Simulation summary

monoclinic RhNi3Te8 (C2/m, #12) / r2SCAN+rVV10 / width of hyperbolic range: 0.00 eV / mean interband ε2 from 800 to 2500 nm: 40
BaSrSn6 (R-3m) / DFT (r2SCAN) / resistivity times mean free path along worst axis: 30.4 ×10⁻¹⁶ Ω m²
MgCr2S4 (Fd-3m) / DFT (r2SCAN) / elastic constant (C11): 119 GPa / elastic constant (C12): 73.3 GPa / elastic constant (C44): 48.5 GPa
tetragonal CuCaSrBa2 (P4/mmm, #123) / DFT (r2SCAN) / volume: 48 Å³ per atom